Simulation summary

RPBE run on a single Ta adatom on Co(0001) (remark: the same calculation in r2SCAN+rVV10 missed its lab check on barriers) finished: surface migration energy by the hopping mechanism, easiest direction = 0.279 eV